According to BEEF-vdW, the (101) surface of tetragonal AuIn4Rh (space group P4/mmm) (11.1 Å thick layer) has a WF of 4.2 eV.